* LaCu3Al2 in Cmmm: anisotropic Eliashberg theory in r2SCAN Tc (anisotropic Eliashberg, r2SCAN) 0.0 K
* Mg2AlB6 in P6/mmm: anisotropic Eliashberg theory in r2SCAN Tc (anisotropic Eliashberg, r2SCAN) 32.9 K
* tetragonal LaCu2Si2 in I4/mmm, tetragonal: anisotropic Eliashberg theory in r2SCAN Tc (anisotropic Eliashberg, r2SCAN) 0.0 K
* orthorhombic ScGeH in Cmcm, orthorhombic: anisotropic Eliashberg theory in r2SCAN Tc (anisotropic Eliashberg, r2SCAN) 0.6 K
* tetragonal LaNb3Pb in P4/nmm, tetragonal: anisotropic Eliashberg theory in r2SCAN Tc (anisotropic Eliashberg, r2SCAN) 5.3 K
* hexagonal YPdIn in P-62m, hexagonal: anisotropic Eliashberg theory in r2SCAN Tc (anisotropic Eliashberg, r2SCAN) 4.1 K
* tetragonal PtCuBe2 in I4/mmm, tetragonal: anisotropic Eliashberg theory in r2SCAN Tc (anisotropic Eliashberg, r2SCAN) 1.8 K
* tetragonal Ba2Nb5O9 in P4/mmm, tetragonal: anisotropic Eliashberg theory in r2SCAN Tc (anisotropic Eliashberg, r2SCAN) 1.7 K
* CrB-type SrSi: anisotropic Eliashberg theory in r2SCAN Tc (anisotropic Eliashberg, r2SCAN) 0.0 K
* hexagonal YScS2 in P-6m2, hexagonal: anisotropic Eliashberg theory in r2SCAN Tc (anisotropic Eliashberg, r2SCAN) 0.0 K
* tetragonal Nb4CuBe in P4/mcc, tetragonal: anisotropic Eliashberg theory in r2SCAN Tc (anisotropic Eliashberg, r2SCAN) 2.4 K
* monoclinic Mg2IrH4 in C2/m, monoclinic: anisotropic Eliashberg theory in r2SCAN Tc (anisotropic Eliashberg, r2SCAN) 5.6 K
* cubic Li2ZnAl in F-43m, cubic: anisotropic Eliashberg theory in r2SCAN Tc (anisotropic Eliashberg, r2SCAN) 0.0 K
* hexagonal LaMgCd in P-6m2, hexagonal: anisotropic Eliashberg theory in r2SCAN Tc (anisotropic Eliashberg, r2SCAN) 3.9 K
* hexagonal DyIr3B2 in P6/mmm, hexagonal: anisotropic Eliashberg theory in r2SCAN Tc (anisotropic Eliashberg, r2SCAN) 7.3 K
* cubic SrAgAl in P213, cubic: anisotropic Eliashberg theory in r2SCAN Tc (anisotropic Eliashberg, r2SCAN) 0.0 K
* hexagonal LiPdH in P-6m2, hexagonal: anisotropic Eliashberg theory in r2SCAN Tc (anisotropic Eliashberg, r2SCAN) 0.9 K
* tetragonal YScB4C4 in P4/m, tetragonal: anisotropic Eliashberg theory in r2SCAN Tc (anisotropic Eliashberg, r2SCAN) 2.8 K
* Ir2BeSi in Fm-3m: anisotropic Eliashberg theory in r2SCAN Tc (anisotropic Eliashberg, r2SCAN) 0.0 K
* Hg3Tl in Pm-3m: anisotropic Eliashberg theory in r2SCAN Tc (anisotropic Eliashberg, r2SCAN) 3.1 K
* tetragonal Th2Ag in I4/mcm, tetragonal: anisotropic Eliashberg theory in r2SCAN Tc (anisotropic Eliashberg, r2SCAN) 3.9 K [measured: superconducting temperature 2.26 K]
* tetragonal KRh2As2 in I4/mmm, tetragonal: anisotropic Eliashberg theory in r2SCAN Tc (anisotropic Eliashberg, r2SCAN) 0.0 K
* half-Heusler MgAuSn: anisotropic Eliashberg theory in r2SCAN Tc (anisotropic Eliashberg, r2SCAN) 0.0 K
* tetragonal CaPdH2 in P4/mmm, tetragonal: anisotropic Eliashberg theory in r2SCAN Tc (anisotropic Eliashberg, r2SCAN) 1.3 K